The scandium-vacancy pair (Sc_Al–V_N) in wurtzite aluminium nitride (charge 0, spin 1/2, about Cs symmetry, nucleus: N with 4 Al at 1.87 to 1.89 Å, 3.62 Å from the atom with the most spin, mean of 2 alike) was studied in HSE06, where its net p spin on the atom (in its PAW sphere) equals 0.029 electrons.
Os on Si's site in α-quartz SiO2 [P3221] (charge -1, spin 3/2, about C2 symmetry, nucleus: O with 1 Si at 1.60 Å and 1 Os at 1.93 Å, 1.93 Å from the atom with the most spin, mean of 2 alike) was studied in HSE06, where its net p spin on the atom (in its PAW sphere) equals 0.107 electrons.
Within HSE06, Y on Ti's site next to Y on Ti's site in anatase TiO2 [I41/amd] (charge -1, spin 1/2, about C1 symmetry, nucleus: O with 3 Ti at 1.93 to 1.97 Å, 2.76 Å from the atom with the most spin, mean of 2 alike) is found to have a net p spin on the atom (in its PAW sphere) of 0.018 electrons.
The fluorine-tin pair (F_O–Sn_Hf) in monoclinic hafnium dioxide (charge 0, spin 1/2, on the O site with 3 Hf at a mean 2.08 Å, about C1 symmetry, nucleus: O with 2 Hf at 2.04 to 2.06 Å and 1 Sn at 2.15 Å, 2.15 Å from the atom with the most spin) was studied in HSE06 (remark: this charge is never the stable one), where its net p spin on the atom (in its PAW sphere) equals 0.042 electrons.
Within HSE06, N on O's site next to N on O's site in α-quartz GeO2 [P3121] (charge -1, spin 1/2, about C1 symmetry, nucleus: O with 2 Ge at 1.74 to 1.76 Å, 2.88 Å from the atom with the most spin) (remark: this charge is never the stable one) is found to have a net p spin on the atom (in its PAW sphere) of 0.003 electrons.
Within HSE06, Hf on Y's site next to a vacancy of O in cubic Y2O3 [Ia-3] (charge 0, spin 1/2, on the Y site with 6 O at a mean 2.28 Å, about C1 symmetry, nucleus: O with 4 Y at 2.22 to 2.29 Å, 4.28 Å from the atom with the most spin) is found to have a net p spin on the atom (in its PAW sphere) of 0.011 electrons.
A mercury substitutional on silicon in beta-trisilicon tetranitride [P6_3/m, #176] (charge -3, spin 1/2, about Cs symmetry, nucleus: N with 3 Si at 1.74 to 1.76 Å, 3.15 Å from the atom with the most spin) was studied in HSE06 (remark: this charge is never the stable one), where its net p spin on the atom (in its PAW sphere) equals 0.024 electrons.
Within HSE06, the magnesium-nitrogen pair (Mg_Al–N_O) in α-aluminium oxide (charge +1, spin 1/2, about C1 symmetry, nucleus: O with 4 Al at 1.84 to 2.01 Å, 2.59 Å from the atom with the most spin) is found to have a net p spin on the atom (in its PAW sphere) of 0.032 electrons.
The oxygen-vacancy pair (O_N–V_B) in c-boron nitride (charge +1, spin 3/2, about C3v symmetry, nucleus: N with 4 B at 1.56 to 1.57 Å, 2.41 Å from the atom with the most spin, mean of 6 alike) was studied in HSE06 (remark: a state with opposed spins is lower; not HSE06's ground state), where its net p spin on the atom (in its PAW sphere) equals 0.040 electrons.
Within HSE06, Al on Zr's site next to N on O's site in monoclinic ZrO2 [P21/c] (charge +1, spin 1/2, on the O site with 3 Zr at a mean 2.09 Å, about C1 symmetry, nucleus: O with 1 N at 1.39 Å and 3 Zr at 2.16 to 2.37 Å, 1.39 Å from the atom with the most spin) (remark: this charge is never the stable one) is found to have a net p spin on the atom (in its PAW sphere) of 0.099 electrons.
Within HSE06, the aluminum-hydrogen pair (Al_Ti–H_i) in antiferrodistortive strontium titanium oxide (charge +1, spin 1/2, about C1 symmetry, nucleus: O with 2 Ti at 1.94 to 1.99 Å and 3 Sr at 2.63 to 2.85 Å, 5.25 Å from the atom with the most spin) (remark: some of the distortion may be the host's own) is found to have a net p spin on the atom (in its PAW sphere) of 0.020 electrons.
The aluminum-nitrogen pair (Al_Zr–N_O) in ordered Hf0.5Zr0.5O2 [Pc, #7] (polar orthorhombic phase, Hf and Zr in alternate (001) planes, charge +1, spin 1/2, on the O site with 1 Hf and 2 Zr at a mean 2.11 Å, about C1 symmetry, nucleus: O with 2 Hf at 2.03 to 2.13 Å and 1 Zr at 2.11 Å, 2.61 Å from the atom with the most spin) was studied in HSE06, where its net p spin on the atom (in its PAW sphere) equals 0.023 electrons.
Within HSE06, Al on La's site next to Al on La's site in hexagonal La2O3 [P-3m1] (charge +1, spin 1/2, about C1 symmetry, nucleus: O with 1 Al at 1.77 Å and 3 La at 2.53 to 2.66 Å, 3.04 Å from the atom with the most spin, mean of 2 alike) is found to have a net p spin on the atom (in its PAW sphere) of 0.025 electrons.
The indium-vacancy pair (In_Ga–V_O) in beta-gallia (charge +1, spin 1/2, on the Ga site with 4 O at a mean 1.84 Å and the O site with 3 Ga at a mean 1.91 Å, about Cs symmetry, nucleus: O with 2 Ga at 1.82 to 1.92 Å and 1 In at 2.05 Å, 2.05 Å from the atom with the most spin, mean of 2 alike) was studied in HSE06 (remark: this charge is never the stable one), where its net p spin on the atom (in its PAW sphere) equals 0.051 electrons.
Fe on Ga's site next to Ge on Ga's site in wurtzite GaN [P63mc] (charge +1, spin 5/2, about Cs symmetry, nucleus: N with 3 Ga at 1.94 to 1.95 Å and 1 Fe at 1.95 Å, 1.95 Å from the atom with the most spin, mean of 2 alike) was studied in HSE06, where its net p spin on the atom (in its PAW sphere) equals 0.107 electrons.
Within HSE06, the phosphorus-titanium pair (P_Si–Ti_Hf) in zircon-type hafnium(IV) silicate (charge -1, spin 1, about Cs symmetry, nucleus: O with 1 Si at 1.60 Å, 1 Hf at 2.12 Å and 1 Ti at 2.13 Å, 2.13 Å from the atom with the most spin) is found to have a net p spin on the atom (in its PAW sphere) of -0.001 electrons.